DFT results

Compound & Space group & System & measured & Theory & Remark & Effective mass of electrons [m₀] \\
\hline
ZnGeN$_{2}$ & R$\bar{3}$m, No. 166 & - & - & DFT (PBEsol) & - & 0.43 \\
K5LiF6 & P-3m1 & - & - & DFT (PBEsol) & - & 0.56 \\
SrBiO$_{3}$ & P2$_{1}$/c, No. 14 & +3% (001) biaxial strain & - & r2SCAN meta-GGA & - & 0.36 \\
α-Ga$_{4}$GeO$_{8}$ & C2/m, No. 12 & applied [010]–[001] shear of +6.75% & - & DFT-LDA & - & 0.26 \\
ordered Sr$_{0.5}$Ca$_{0.5}$SnO$_{3}$ & Fm$\bar{3}$m, No. 225 & - & - & r2SCAN meta-GGA & - & 0.24 \\
Ta2O5 & Cmmm & +3% biaxial strain in the (001) plane, other dimensions held & - & DFT (PBE) & doubtful & 0.43 \\
delafossite AgTaN2 & R-3m & -1% biaxial strain in the (0001) plane & - & r2SCAN meta-GGA & - & 0.36 \\
CrMoO$_{6}$ & - & sheet & - & LDA+U & - & 0.81 \\
ordered AlAs$_{0.875}$Sb$_{0.125}$ & Pm, No. 6 & - & - & DFT-LDA & - & 0.14 \\
AgBr & F$\bar{4}$3m, No. 216 & (001) plane strained biaxially by +1.5%, remaining dimensions unchanged & unstrained AgBr (rocksalt, Fm-3m): electron mass 0.288 m_e (polaron mass, cyclotron resonance) & DFT (PBE) & - & 0.22 \\
alpha-NaOH & - & (001) plane strained biaxially by +4.5%, remaining dimensions unchanged & - & DFT (PBEsol) & - & 0.48 \\
Ga$_{2}$O$_{3}$ & P3$_{1}$21, No. 152 & - & Ga2O3 (β, C2/m): electron mass 0.28 m_e (single crystal, approximate) & DFT (PBEsol) & - & 0.29 \\
ScAlP$_{2}$ & P3m1, No. 156 & - & - & DFT (PBE) & - & 0.87 \\
Rb$_{2}$O & R$\bar{3}$m, No. 166 & - & - & r2SCAN meta-GGA & - & 0.36 \\
AlTaO4 & Cmc21 & - & - & DFT (PBE) & doubtful & 2.07 \\
FeSbI & Pmn2$_{1}$, No. 31 & - & - & PBEsol+U & doubtful: the gap is so narrow that the bands may be inverted & 0.54 \\